Calculated properties

| crystal | space group | system | method | remark | result |
|---|---|---|---|---|---|
| silicon (100) surface in the 2×1 reconstruction with one chlorine atom bonded to each dimer atom | - | C atom (in C4H11O3P; bonded to 2 H and 2 C; C-C 1.52 to 1.53 Å) of reacted BuPO3H2 (bonded to the surface, from which Cl came loose), areal coverage of 0.42 per square nanometer | r²SCAN+rVV10 | other products may be lower | bond length C-H 1.10 Å; height above the adsorbate-free surface's top heavy atom 2.9 Å |
| cubic calcium difluoride | - | O-on-F substitution (O_F), M_tot = 1 μ_B at q = 0, M_tot = 0 μ_B at q = -1 | DFT (r2SCAN) | such values missed their lab check | relaxation energy (charge 0, from the geometry of charge -1) 1.84 eV; Huang Rhys factor (charge 0, from the geometry of charge -1) 47; effective phonon energy (charge 0, along the 0/-1 configuration coordinate) 34 meV; relaxation energy (charge -1, from the geometry of charge 0) 1.96 eV; Huang Rhys factor (charge -1, from the geometry of charge 0) 47; effective phonon energy (charge -1, along the 0/-1 configuration coordinate) 38 meV |
| hydroxyl-covered anatase TiO2(001) with a terminal OH density of 4.7 × 10¹⁴ cm⁻² | - | surface Ti atom (bonded to 5 O, and to N of the adsorbate; 1.6 Å below the adsorbate-free surface's top heavy atom) beside intact adsorbed HNMe2, areal coverage of 0.78 per square nanometer | r²SCAN ΔSCF on r²SCAN+rVV10 geometries | the real surface's full reconstruction is left out; its calibration, in a metal, may not carry over; at best metastable, as a reacted form is lower; less sure for a transition metal in a compound | core-level Ti 2p3/2 binding energy (from the vacuum level of the adsorbate-free surface, calibrated to one measured line) 463.34 eV |
| amorphous HfO2 with 6.7 F per nm² | - | surface Hf atom (bonded to 5 O and F, and to Cl of the adsorbate; 3.4 Å below the adsorbate-free surface's top heavy atom) beside intact adsorbed SiCl4, coverage 0.84 per nm² | r²SCAN ΔSCF on r²SCAN+rVV10 geometries | its lab check passed, but had no case like this; one small patch, and a learned potential made the glass; the surface is metastable, as it has a lower form; at best metastable, as a reacted form is lower; less sure for a transition metal in a compound | core-level Hf 4f7/2 binding-energy shift (relative to the substrate's own line) 0.71 eV; initial-state part of the Hf 4f7/2 shift (relative to the substrate's own line) 0.65 eV; final-state (screening) part of the Hf 4f7/2 shift (relative to the substrate's own line) 0.06 eV |
| gas-phase protolysis Si(CH3)3(N(CH3)2) + CH3C(O)OH → Si(CH3)3(OC(CH3)(O)) + HN(CH3)2 | - | - | ωB97X-D3(BJ) | - | activation entropy at 298 K and 1 bar (from separated reactants, singlet path) -202.6 J/(mol K); zero-point contribution to the activation enthalpy (from separated reactants, singlet path) 12.0 kJ/mol |
| a-SiO2 functionalized with OH at 4.1 groups/nm² | - | O atom (in C12H28HfO4; bonded to C and Hf; O-C 1.41 Å, O-Hf 1.94 Å) of reacted Hf(OiPr)4 (split into C9H21HfO3 (on O) and C3H7O (on Si)), areal coverage of 0.34 per square nanometer | PBEsol ΔSCF on r²SCAN+rVV10 geometries | not checked against measurements; one small patch, and a learned potential made the glass; the surface is metastable, as it has a lower form; other products may be lower | core-level O 1s binding-energy shift (relative to O bonded to C and Hf in gaseous Hf(OiPr)4) -0.70 eV |
| reaction RuCp2* → Ru(Cp)* + (Cp)* on Ru(10-15) precovered with 8.9 NH per nm² | - | simulation cell of 1.69 nm² in the surface plane | r²SCAN+rVV10//rev-vdW-DF2 | the same calculation in rev-vdW-DF2 missed its lab check on clean surfaces' barriers; it binds differently on the clean surface | energy of the transition state less that on the clean surface, both relative to the gas 4.06 eV |
| rutile GeO2 (P42/mnm) doped with Hf on 6.25% of the Ge sites (2.2×10²¹ cm⁻³) | - | neutral dopants in a periodic supercell, undoped r2SCAN lattice parameters, without SOC | HSE06 on r²SCAN geometries | not checked against measurements | mean energy of the Hf d level in the conduction band (above the valence band edge) 6.16 eV; bottom of the Hf d level in the conduction band (above the valence band edge) 6.04 eV; top of the Hf d level in the conduction band (above the valence band edge) 6.23 eV; filling of the Hf d level in the conduction band 0.0 %; share on Hf of the Hf d level in the conduction band 54 % |
| non-crystalline Ga-Zn oxide of metal composition Ga:Zn = 1:5 | - | Zn atom (neighbours O at 1.90, 1.94 and 2.01 Å; nearest metal Ga at 2.86 Å; 1.89 Å from the defect) at an O vacancy holding one H (charge 0; as H on metal; the missing O was bonded to 1 Ga and 2 Zn; nearest metals Ga at 1.6 Å, Zn at 1.9 Å, Zn at 1.9 Å, Zn at 2.9 Å and Ga at 3.2 Å) | LAK on r²SCAN geometries | a learned potential made the glass; it may ionize in a larger cell; this form is never the stable one in HSE06 | net s spin on the atom (in its PAW sphere) 0.027 electrons; net p spin on the atom (in its PAW sphere) 0.035 electrons; net d spin on the atom (in its PAW sphere) 0.010 electrons |
| hydrated F⁻ and NH4⁺ cleaving the Ge-Ge bond of Ge(OH)3-GeH3, a cluster model of Ge | - | microsolvated by 3 additional H2O, c(preassociated etchant) = 1 mol/L, associative path | LC-ωPBE-D3(BJ)/SMD//B3LYP-D4 | this method missed its lab check; the change with temperature is unreliable; ωB97M-V's barriers for Ge and SiGe are far above those from measured etch rates | log10 of the Eyring rate per bond in s⁻¹ (80 °C, 1 mol/L of preassociated etchant) -10.5 |
| AlN | P63mc | ordered alloy with Te on 1 of 8 N sites, wurtzite structure, neutral Al8N7Te cell of symmetry P3m1, in tension along [0001], other stresses relaxed | HSE06 on r²SCAN geometries | not checked against measurements; the structure may change to another form before the highest stress; earlier instabilities weren't tested | ideal tensile strength (estimated at r2SCAN's peak strain) 24.7 GPa |
| hexagonal lanthanum(III) oxide | - | Co interstitial (Co_i) | r²SCAN with HSE06 band edges | a lower state may be missing; such peaks were too low in GaN | emission peak if radiative (electron capture at charge +2) 2.21 eV |
| zinc(II) selenide | - | Si-on-Zn substitution (Si_Zn), defects of charge +2, ignoring scattering from mobile carriers | r²SCAN + T-matrix and Boltzmann transport | this method missed its lab check on dopants that give free carriers; the defect's scattering is probably a little low | threshold defect concentration (lowering the lattice thermal conductivity at 300 K by 10%) 2.7e+19 cm⁻³; threshold defect concentration (lowering the lattice thermal conductivity at 300 K by 50%) 5e+20 cm⁻³ |
| single Ti atom adsorbed at an A-type, square-microfaceted step of Au(111) | - | - | RPBE | the same calculation in r2SCAN+rVV10 missed its lab check on metal adatoms; the adatom is metastable, as it's lower once it enters or rearranges the surface | adsorption energy at the step's foot, from the free atom (negative if bound) -4.358 eV |
| zinc-doped AlP (F-43m) with a dopant concentration of 3.8×10²⁰ atoms/cm³ (1.56% of the aluminum replaced) | - | neutral dopants in a periodic supercell, undoped r2SCAN lattice parameters, without SOC | LAK on r²SCAN geometries | not checked against measurements | shift of the valence band edge on doping (aligned at the host's cores) 0.103 eV; spectral weight kept by the valence band edge 79 %; share of the valence band edge on Zn 4.6 %; shift of the conduction band edge on doping (aligned at the host's cores) 0.033 eV; spectral weight kept by the conduction band edge 99 %; share of the conduction band edge on Zn 0.5 % |
| fragmentation of surface-bound SiH3N(C(CH3)(NCH(CH3)2))(CH(CH3)2) into the adsorbates N,N'-diisopropylacetamidinate and SiH3 on the cobalt/silicon-terminated (110) face of CoSi2 | - | iPr-amd: N,N'-diisopropylacetamidinate | rev-vdW-DF2 | this method missed its lab check; the path may rise further; it probably has a faster way to split; only an estimate, as no saddle converged | energy of the transition state relative to the gas-phase reactant -0.77 eV |
| Ni72Al18N10 as a non-crystalline solid | - | quenched from the melt, spins initialised parallel, no thermal vibrations, 1/ρ = 1/ρ↑ + 1/ρ↓ | PBEsol + Kubo-Greenwood | this method missed its lab check on glasses; spin mixing could raise it; a learned potential made the glass | residual resistivity 125 μΩ cm |
| MoO2Br2* → MoO2Br* + Br* on O-precovered, Si-terminated tetragonal MoSi2(112) (12.1 O/nm²) | - | simulation cell of 1.24 nm² in the surface plane | optB88-vdW//rev-vdW-DF2 | the same calculation in rev-vdW-DF2 missed its lab check on clean surfaces' barriers; the surface itself rearranges; the layer rearranges into a higher form than its reference, and a lower one may exist; the layer has a lower arrangement that the search missed; may include a further rebuilding of the surface | reverse activation barrier from the separately adsorbed products 2.44 eV |
| near-surface B out-diffusion in Rh(100) | - | 1.7 B atoms/nm², from the lowest-energy site at a depth of 2.15–4.3 Å to the lowest-energy site within 2.15 Å below the surface | r²SCAN+rVV10 + harmonic transition-state theory on rescaled rev-vdW-DF2 geometries and vibrations | not checked against measurements | log10 of the rate constant in s⁻¹ (200 °C) -7.0; log10 of the rate constant in s⁻¹ (300 °C) -3.4; log10 of the rate constant in s⁻¹ (400 °C) -0.9 |
| non-crystalline In-Zn oxide of metal composition In:Zn = 1:3 | - | O atom (bonded to 4 Zn; 3.33 Å from the defect) at an O vacancy holding one H (charge -1; as H on metal; the missing O was bonded to 3 In and 1 Zn; nearest metals Zn at 1.8 Å, In at 1.9 Å, Zn at 2.0 Å, In at 2.8 Å and In at 3.7 Å) | LAK on r²SCAN geometries | such values missed their lab check; a learned potential made the glass; it may ionize in a larger cell; metals trap two of the electrons, and in HSE06 such forms are almost never as stable as charge +1; includes a lasting rearrangement of the glass | quadrupole coupling C_Q of ¹⁷O -2.06 MHz |
| IrSi | Pnma | W on Ir's site | RPBE on r²SCAN geometries | not checked against measurements | solution energy (against bulk W and bulk Ir) 1.66 eV |
| thermal ALD of CuAl2 on Al/Cu-terminated θ-CuAl2(101) from [CuI]3, then Al(N(CH3)2)3, then H2 | - | doses: 10 Pa for 2 s then 100 Pa for 10 s then 100 Pa for 10 s, with 5 s purges | a mean-field microkinetic model on optB88-vdW//rev-vdW-DF2 (worse than guessing on published processes) | this model missed its lab check; growth may be false or begin too cold, as the functionals may put it too far downhill; growth from the precursor alone may be false; saturation is unsure, as dense layers rebuild the surface; unlimited, CVD-like growth from an endless supply of gas, off the film's composition, with solid C favoured | net Al growth per cycle (200 °C) 0.86 atoms/nm²; net Cu growth per cycle (200 °C) 300 atoms/nm² |
| the gas-phase protolysis Ta(OH)Cl4 + H2O → Ta(OH)2Cl3 + HCl | - | - | transition-state theory with Eckart tunneling on ωB97M-V//ωB97X-D3(BJ) | this method missed its lab check on rates | log10 of the reaction probability per collision (100 °C, high-pressure limit) -4.9; log10 of the reaction probability per collision (200 °C, high-pressure limit) -4.8; log10 of the reaction probability per collision (300 °C, high-pressure limit) -4.7; log10 of the reaction probability per collision (400 °C, high-pressure limit) -4.6 |
| β-gallia | - | Cl-Li pair (Cl_O–Li_Ga), net charge -1, Ga and O sites with Ga–O bond lengths of 1.84–1.87 Å (×4) and 1.84–1.94 Å (×3) respectively | DFT (r2SCAN) | such values missed their lab check | initial-state O 1s binding-energy shift from the perfect crystal (mean over 2 atoms 4.0 Å from the defect's centre) -0.15 eV |
| PtAl2 | Fm-3m | fluorite-type structure, in shear on (001) along [110], other stresses relaxed | DFT (r2SCAN) | past the first instability in r2SCAN | volume change (at 10.5% shear strain) -0.2 %; volume change (at 14% shear strain) -0.3 %; volume change (at 17.5% shear strain) -0.6 %; volume change (at 21% shear strain) -1.0 %; volume change (at 24.5% shear strain) -1.5 %; volume change (at 28% shear strain) -2.0 % |
| InGaZnO4 (amorphous, surface OH: 6.9 nm⁻²) | - | band of the bend of OH bonded to two Zn (mixed with the bend of OH bonded to Ga; bend of OH bonded to Al and Zn; the higher in wavenumber of 2 such; one mode per cell) at the reacting site after the step O-AlCl2* + H2O → O-AlCl(OH)* + HCl (earlier: AlCl3 monomer binds at O-H and loses Cl as HCl), lateral cell size 1.2 nm² | r²SCAN+rVV10 | one small patch, and a learned potential made the glass; noisy force constants; the product may have lower forms | share of the named motion in the band 51 % |
| gallium(III) nitride | - | In-vacancy pair (In_Ga–V_Ga), M_tot = 1 μ_B at q = -2, M_tot = 0 μ_B at q = -3 | HISS | this method missed its lab check | transition level above valence band (-2/-3) 2.68 eV; transition level below conduction band (-2/-3) 1.38 eV |
| clean niobium (110) surface | - | ordered monolayer of the phosphonic acid C4H11O3P (R-PO(OH)2 → RPO3H* + ½ H2, R = butyl), surface density 4.34 molecules per nm², 1 in each cell | rev-vdW-DF2 | not checked against measurements | reaction energy per molecule (from the uncoated surface and the gas, negative if favourable) -3.34 eV; reaction energy per area (from the uncoated surface and the gas, negative if favourable) -14.5 eV/nm²; work function of the uncoated surface 4.68 eV |
| reaction TaI5* + Al* → TaI4* + AlI* on Al-terminated Al3Ta(110) precovered with 17.2 Al per nm² | - | simulation cell of 1.4 nm² in the surface plane | r²SCAN+rVV10//rev-vdW-DF2 | the same calculation in rev-vdW-DF2 missed its lab check on clean surfaces' barriers; the surface itself rearranges; close to its periodic image, so may depend on the cell's size; the barrier may be too low, as DFT didn't follow the whole path; a lower minimum lies just before the saddle; DFT didn't follow the whole path | activation barrier from the separately adsorbed reactants 0.19 eV |
| indium(III) phosphide | - | Mg-P pair (Mg_In–P_In), charge -1, atom: P with 3 P at 2.21 to 2.26 Å, part of the defect | r²SCAN ΔSCF | such values missed their lab check, which had only other elements; one k-point can split like atoms by about 0.3 eV | core-level P 2p binding-energy shift (relative to the perfect crystal) 1.41 eV; initial-state part of the P 2p shift (relative to the perfect crystal) 1.23 eV; final-state (screening) part of the P 2p shift (relative to the perfect crystal) 0.18 eV |
| bare θ-TaN(0001), ending in Ta | - | surface Ta atom (bonded to 3 N, and to Cl of the adsorbate; level with the adsorbate-free surface's top heavy atom; one of 5 alike) beside reacted HfCl4 (split into Cl2Hf (on Ta) and 2 × Cl (on Ta)), areal coverage of 1.12 per square nanometer | PBEsol ΔSCF on r²SCAN+rVV10 geometries | its lab check passed, but had no case like this; the surface is metastable, as it has a lower form; other products may be lower | core-level Ta 4f7/2 binding-energy shift (relative to the substrate's own line) -0.60 eV |
| Ge vacancy defect near the (001) Ge/Al2O3 interface | - | 0.6 Å into the Ge from interface 1, the upper (001) face of Ge against Al2O3, at a site bonded to 2 Ge + 2 O | hybrid DFT (HSE06) | one site in one model; a metastable level; the defect moves or rebonds away from this site; its rebonding leaves an atom further out short of a bond; not converged with the cell's size; this method missed its lab check | transition level above valence band of Ge (-3/-4) 0.41 eV; transition level below conduction band of Ge (-3/-4) 0.26 eV; transition level above valence band of amorphous Al2O3 (-3/-4) 2.69 eV; transition level below conduction band of amorphous Al2O3 (-3/-4) 2.75 eV |